Simulation summary

α-Al₂O₃, substitutional Mg on the Al site adjacent to substitutional La on the Al site, defect charge of -1 by DFT (r2SCAN) (remark: such values missed their lab check) => initial-state shift in O 1s core-electron binding energy (ΔCEBE) from its perfect-crystal value, for a single atom 1.3 Å from the defect center -1.29 eV, initial-state shift in O 1s core-electron binding energy (ΔCEBE) from its perfect-crystal value, for a single atom 1.8 Å from the defect center -0.52 eV, initial-state shift in O 1s core-electron binding energy (ΔCEBE) from its perfect-crystal value, for a single atom 2.1 Å from the defect center -0.65 eV, initial-state shift in O 1s core-electron binding energy (ΔCEBE) from its perfect-crystal value, for a single atom 2.6 Å from the defect center -0.05 eV, initial-state O 1s ΔBE referenced to the defect-free host (1 atom, distance to defect center 2.7 Å, algebraic minimum over 2 nonequivalent sites at that distance) -0.94 eV, initial-state O 1s core-level shift (CLS, binding-energy scale) from pristine bulk for one atom in the shell 2.7 Å from the defect center, higher in value of the shell's 2 site classes -0.75 eV
hexagonal La₂O₃, substitutional Ti on the La site, defect charge of -1 by DFT (r2SCAN) (remark: such values missed their lab check; the ground state's spin is unsure) => initial-state shift in O 1s core-electron binding energy (ΔCEBE) from its perfect-crystal value, for a single atom 3.9 Å from the defect center -0.05 eV
monoclinic HfO₂, substitutional Y on the Hf site adjacent to substitutional W on the Hf site, defect charge of +1 by DFT (r2SCAN) (remark: such values missed their lab check) => initial-state shift in O 1s core-electron binding energy (ΔCEBE) from its perfect-crystal value, for a single atom 1.2 Å from the defect center 0.80 eV, initial-state shift in O 1s core-electron binding energy (ΔCEBE) from its perfect-crystal value, for a single atom 1.3 Å from the defect center 1.25 eV, initial-state shift in O 1s core-electron binding energy (ΔCEBE) from its perfect-crystal value, for a single atom 2.4 Å from the defect center 1.50 eV, initial-state O 1s ΔBE referenced to the defect-free host (1 atom, distance to defect center 2.6 Å, algebraic minimum over 2 nonequivalent sites at that distance) -0.24 eV, initial-state O 1s core-level shift (CLS, binding-energy scale) from pristine bulk for one atom in the shell 2.6 Å from the defect center, higher in value of the shell's 2 site classes 0.36 eV, initial-state shift in O 1s core-electron binding energy (ΔCEBE) from its perfect-crystal value, for a single atom 2.7 Å from the defect center 0.07 eV
ZrHfO₄ (space group #7), substitutional Y on the Zr site adjacent to substitutional C on the O site, polar orthorhombic polymorph, (001) planes occupied alternately by hafnium and zirconium, defect of net charge +1 at the oxygen position 2.04 to 2.16 Å from 2 Zr and 2.13 Å from 1 Hf by DFT (r2SCAN) (remark: such values missed their lab check) => initial-state shift in O 1s core-electron binding energy (ΔCEBE) from its perfect-crystal value, for a single atom 4.4 Å from the defect center 0.36 eV, initial-state shift in O 1s core-electron binding energy (ΔCEBE) from its perfect-crystal value, for a single atom 4.9 Å from the defect center 0.46 eV
monoclinic ZrO2 (space group P21/c), Al on Zr's site next to Si on Zr's site, charge -1 by DFT (r2SCAN) (remark: such values missed their lab check) => initial-state O 1s ΔBE referenced to the defect-free host (1 atom, distance to defect center 2.9 Å, algebraic minimum over 2 nonequivalent sites at that distance) -0.38 eV, initial-state O 1s core-level shift (CLS, binding-energy scale) from pristine bulk for one atom in the shell 2.9 Å from the defect center, higher in value of the shell's 2 site classes 0.15 eV, initial-state shift in O 1s core-electron binding energy (ΔCEBE) from its perfect-crystal value, for a single atom 3.4 Å from the defect center -0.68 eV, initial-state shift in O 1s core-electron binding energy (ΔCEBE) from its perfect-crystal value, for a single atom 3.5 Å from the defect center -0.25 eV, initial-state shift in O 1s core-electron binding energy (ΔCEBE) from its perfect-crystal value, for a single atom 3.9 Å from the defect center -0.83 eV, initial-state shift in O 1s core-electron binding energy (ΔCEBE) from its perfect-crystal value, for a single atom 4.5 Å from the defect center -0.80 eV